First-principles data

formula & system & method & remark & intrinsic coercive field for forward switching, from the steepest slope of the energy path [MV/cm] & intrinsic coercive field for backward switching, from the steepest slope of the energy path [MV/cm] \\
\hline
polar orthorhombic (Pca21) HfO$_{2}$ with Ti on 6.25% of the cation sites & (001) film with ε$_{xx}$ = ε$_{yy}$ = +1% in the film plane, one Hf$_{30}$Ti$_{2}$O$_{64}$ SQS supercell, homogeneous reversal via space group Pbcm, O atoms traversing the cation planes & DFT-PBEsol & the same calculation in r2SCAN+rVV10 missed its lab check; real films switch at far lower fields & 16.9 & 16.9 \\
polar orthorhombic (Pca21) Hf0.5Zr0.5O2 with Ge on 3.12% of the cation sites and Ti on 3.12% of the cation sites & stress-free, one quasi-random Hf15Zr15GeTiO64 cell, uniform polarization reversal with the polar and spacer layers swapping roles & r²SCAN+rVV10 & this method missed its lab check; another path to the same state is lower; real films switch at far lower fields & 12.0 & 12.1 \\